{"formula": "orthorhombic AgNiSbS3", "sg": "No. 19", "case": "nitrogen-on-sulfur substitution (NS), site 4a at 0.16 0.12 0.91", "xc": "r2SCAN with HSE06 band edges", "transition level above valence band (+1/-1) [eV]": 0.46, "transition level below conduction band (+1/-1) [eV]": 1.26}